| compound | case | theory | remark | result |
|---|---|---|---|---|
| N_i point defect near the interface of a-HfO₂ on a-InGaZn₄O₇ | 0.6 Å into the amorphous HfO2 from interface 2, bonded to 3 O at charge +5, bonded to 1 Hf + 1 In + 1 O + 1 Zn at charge -1 | DFT (r2SCAN) | one site in one model; one charge is only metastable; includes a wider rearrangement of the stack; the same calculation in HSE06 missed its lab check | E_t − E_v (+1/0), a-InGaZn₄O₇ 1.57 eV |
| O_i point defect near the interface of a-Al₂O₃ on a-InGaZn₄O₇ | 0.7 Å into the amorphous Al2O3 from interface 1, bonded to 1 Al + 3 Zn at charge +1, bonded to 1 Al + 1 Ga + 1 Zn at charge -2 | HISS | one site in one model; a metastable level in HSE06; the defect moves or rebonds away from this site; not converged with the cell's size; the same calculation in HSE06 missed its lab check | E_t − E_v (0/-1), a-InGaZn₄O₇ 2.13 eV |